First-principles data

When AgCu (110) in P4/mmm, No. 123 (4.1 Å film) is calculated with r²SCAN, the surface energy is 1.2 J/m^2.
We ran vdW-DF3-opt1 on the (110) surface of V2MoAu in P4/mmm (6.6 Å film) (remark: doubtful: it includes the strain energy of another functional's geometry) and found that its surface energy is 2.3 J/m^2.
We ran r2SCAN+D3(BJ)-ATM on Ag2GeS3 (010) in Cc, No. 9 (18.1 Å film) and found that its surface energy is 0.5 J/m^2.
We ran HSE06 on B19 WIr (110) (3.5 Å film) (remark: doubtful: it includes the strain energy of another functional's geometry) and found that its surface energy is 3.5 J/m^2.
We ran SevenNet-l3i5 (machine-learned potential) on the (110) surface of PdNi2Zn3 in P4/mmm (7.8 Å film) and found that its surface energy is 1.3 J/m^2.
We ran r2SCAN+D3(BJ)-ATM on Sc4Zr5 (110) in I4/mmm, No. 139 (13.5 Å film) and found that its surface energy is 1.4 J/m^2.
We ran r²SCAN on BaMg2Bi2 (101) in I4/mmm, No. 139 (13.2 Å film) and found that its surface energy is 0.5 J/m^2.
When ordered In1.5Al0.5O3 (11-20) in P-6m2, No. 187 (6.8 Å film) is calculated with r2SCAN+rVV10, the surface energy is 1.3 J/m^2.
When EuRh2Ge2 (100) in I4/mmm, No. 139 (4.1 Å film) is calculated with MACE-MPA-0 (machine-learned potential), the surface energy is 1.2 J/m^2.
We ran HSE06 on the (001) facet of vanadium(III) oxyfluoride (VOF) in P41212, No. 92 (7.6 Å film) and found that its surface energy is 1.5 J/m^2.
When Ba3MgAg2 (110) in P4/mmm, No. 123 (11.4 Å film) is calculated with MS-B86bl (remark: doubtful: it includes the strain energy of another functional's geometry), the surface energy is 0.3 J/m^2.
We ran r2SCAN+SOC on KAuBr3 (100) in C2/m, No. 12 (5.4 Å film) (remark: doubtful: it includes the strain energy of another functional's geometry) and found that its surface energy is 0.2 J/m^2.
We ran MACE-MPA-0 (machine-learned potential) on Rh3Sn (10-10) in P63/mmc, No. 194 (9.6 Å film) and found that its surface energy is 1.4 J/m^2.
When the (100) surface of Na2SrCoO4 in I-4 (14.2 Å film) is calculated with r2SCAN+rVV10 (remark: doubtful: it includes the strain energy of another functional's geometry), the surface energy is 1.0 J/m^2.
We ran PET-MAD-S 1.6+D3(BJ) (machine-learned potential) on NaAuI3 (100) in C2/m, No. 12 (11.0 Å film) and found that its surface energy is 0.2 J/m^2.
When Pd3Ag (0001) in P63/mmc, No. 194 (6.9 Å film) is calculated with vdW-DF-cx (remark: doubtful: it includes the strain energy of another functional's geometry), the surface energy is 1.7 J/m^2.
When Ga6Sn (101) in P4/nbm, No. 125 (11.8 Å film) is calculated with PET-MAD-S 1.6 (machine-learned potential), the surface energy is 0.4 J/m^2.
We ran PBEsol on Ca4RhAg3 (10-10) in R-3m, No. 166 (4.4 Å film) and found that its surface energy is 0.8 J/m^2.
We ran PBEsol on CsRbTlBi (010) in Imm2, No. 44 (15.7 Å film) and found that its surface energy is 0.2 J/m^2.
We ran PBEsol on Zr5C4 (10-11) in R-3m, No. 166 (5.7 Å film) and found that its surface energy is 3.3 J/m^2.
We ran r2SCAN+SOC on ThTlTe2Br (010) in P21/m, No. 11 (8.9 Å film) (remark: doubtful: it includes the strain energy of another functional's geometry) and found that its surface energy is 0.4 J/m^2.
We ran r²SCAN on TaW2B4 (100) in Immm, No. 71 (7.7 Å film) and found that its surface energy is 3.2 J/m^2.
We ran r²SCAN on RbVBr3 (10-10) in P63/mmc, No. 194 (12.7 Å film) and found that its surface energy is 0.1 J/m^2.
When the (11-20) surface of LaIrZn in P-6m2 (6.5 Å film) is calculated with r2SCAN+D3(BJ)-ATM+SOC, the surface energy is 1.4 J/m^2.
When ordered Cd0.8Zn0.2Te (100) in I-4, No. 82 (10.1 Å film) is calculated with r2SCAN+D4 (remark: doubtful: it includes the strain energy of another functional's geometry), the surface energy is 0.6 J/m^2.
When BaRh4Sn6 (001) in I-42m, No. 121 (4.8 Å film) is calculated with PET-OMAD-S (machine-learned potential), the surface energy is 1.1 J/m^2.
We ran r2SCAN+SOC on Cs2TlVSe4 (001) in I-42m, No. 121 (11.5 Å film) (remark: doubtful: it includes the strain energy of another functional's geometry) and found that its surface energy is 0.2 J/m^2.
When MgGa3 (111) in Pm-3m, No. 221 (4.8 Å film) is calculated with r2SCAN+SOC, the surface energy is 0.6 J/m^2.
We ran rev-vdW-DF2 on NbWMo4 (100) in Cmm2, No. 35 (9.5 Å film) (remark: doubtful: it includes the strain energy of another functional's geometry) and found that its surface energy is 3.6 J/m^2.
When RuIrO4 (010) in Cmmm, No. 65 (6.3 Å film) is calculated with r²SCAN, the surface energy is 1.5 J/m^2.
We ran AM05 on the (11-20) surface of TiS in P63/mmc (14.4 Å film) (remark: doubtful: it includes the strain energy of another functional's geometry) and found that its surface energy is 1.4 J/m^2.
We ran HSE06 on Mg2Au9 (001) in C2/m, No. 12 (12.4 Å film) (remark: doubtful: it includes the strain energy of another functional's geometry) and found that its surface energy is 1.1 J/m^2.